When InMoO3 in P-1 is calculated with r2SCAN+U, the magnetic moment is 0.10 μB per atom.

We ran Boltzmann equation in r2SCAN on NdAlTeO6 in P-31c and found that its share of the lattice thermal conductivity that is tunnelling between modes at 300 K by the Boltzmann equation in r2SCAN is 4.31 %, its ratio of the best direction's lattice thermal conductivity to the worst's at 300 K by the Boltzmann equation in r2SCAN is 1.17, its lattice thermal conductivity in its worst direction at 300 K by the Boltzmann equation in r2SCAN is 7.06 W/(m K), its mean width of the phonons, as a share of their frequency, in r2SCAN at 300 K is 1.1 % and its mean lattice thermal conductivity in r2SCAN at 300 K is 7.87 W/(m K).

When rhombohedral ZnAlAsS in R3m is calculated with HSE06+D3, the computed band gap is 2.34 eV.

We ran HSE06 on rhombohedral Ba3Sr4O7 in R-3m (remark: without LO-TO splitting) and found that its highest zone-center phonon is 444 cm⁻¹.